Simulation summary

1. monoclinic CuNiPdLa2(010) slab in P21/m, slab thickness = 6.2 Å: HSE06 E_vac − EF 3.01 eV
2. monoclinic InRh8Ca3 in Cm, Va_Ca^{0} defect (next to 3 Ca, 1 In and 12 Rh), supercell size: 36 atoms, reference: pure elements: BEEF-vdW (remark: doubtful: it includes the strain energy of another functional's geometry) formation energy 2.97 eV
3. trigonal Pb2GeBr6 in P-31m: r2SCAN+rVV10 cell length a 7.370 Å, unit-cell edge length c 6.367 Å
4. inverse Heusler AlCoFe2: PET-OMat-S (machine-learned potential) volume per atom 11.5 Å³/atom